Computed values

When CNH2(ads) → NH2(ads) + C(ads) on HfSi(210) with Si termination, indexed with axes b < c < a is calculated with harmonic transition-state theory on r2SCAN+rVV10//rev-vdW-DF2 (remark: the same calculation in rev-vdW-DF2 missed its lab check on barriers; the surface itself rearranges), the log10 of the backward rate constant in s⁻¹ (300 °C, per site at unit coverages) is 1.5.